Simulation summary

- H-terminated Ge(001)-(2×1), reaction GeCl2(g) + H* → GeHCl2* (insertion in a surface bond) at a surface Ge atom, surface supercell of 2.56 nm²: r2SCAN+rVV10 length of the new Ge-Ge bond in the product 2.42 Å, length of the new Ge-H bond in the product 1.53 Å